Calculated properties

## clean Ta(110), ordered monolayer of the sulfonic acid C10H5F17O3S (R-SO3H → RSO3* + ½ H2, R = 1H,1H,2H,2H-perfluorodecyl), 3.72 molecules per nm², 2 per cell
rev-vdW-DF2 results
remark: not checked against measurements
reaction energy per molecule (from the uncoated surface and the gas, negative if favourable): -3.14 eV
reaction energy per area (from the uncoated surface and the gas, negative if favourable): -11.7 eV/nm²
work function of the uncoated surface: 5.06 eV

## clean Al(111), ordered monolayer of the carboxylic acid C12H24O3 (R-COOH → RCOO* + ½ H2, R = 11-hydroxyundecyl), 4.84 molecules per nm², 1 per cell
r2SCAN+rVV10 on rev-vdW-DF2 geometries results
remark: not checked against measurements; a thicker slab binds a little more weakly
reaction energy per molecule (from the uncoated surface and the gas, negative if favourable): -2.72 eV

## bare rutile TiO2(110), ordered monolayer of the thiol C11H22S (R-SH → RS* + H*, R = undec-10-enyl, H* on a surface anion), 5.23 molecules per nm², 2 per cell
optB88-vdW on rev-vdW-DF2 geometries results
remark: not checked against measurements; sensitive to the slab's thickness; not every molecule is bonded to the surface; protons moved, so the layer isn't quite the equation's product
reaction energy per molecule (from the uncoated surface and the gas, negative if favourable): -1.85 eV

## bare Ir(111), ordered monolayer of C6H6O (R-OH → RO* + ½ H2, R = phenyl), 3.93 molecules per nm², 2 per cell
BEEF-vdW on rev-vdW-DF2 geometries results
remark: not checked against measurements; a thicker slab probably binds a little more strongly; a ring has leant over, and binds through its carbons
reaction energy per molecule (from the uncoated surface and the gas, negative if favourable): -0.15 eV